First-principles data

formula, space group, case, theory, volume [Å³/atom]
CuHfSc, P4/mmm, -, PET-OMat-S (machine-learned potential), 19.0
cubic perovskite Cl3CsMg, Pm-3m, -, MS-PBEl, 27.6
Pb3SnSTe3, R3m, -1% uniaxial strain along [0001], HSE06 hybrid DFT, 31.7
LaAuSbH, P3m1, -, r2SCAN meta-GGA, 21.1
CuPd2Sn4, R-3m, under 2 GPa, r²SCAN+SOC, 20.3
Ag2AuF6Na3, C2/m, ε_biax = -1.6% in the (001) plane, DFT (PBEsol), 14.6
Ag2GeMgS4, I-42m, -, DFT (PBEsol), 21.8
PbSnSSe, R3m, -, DFT-LDA, 25.4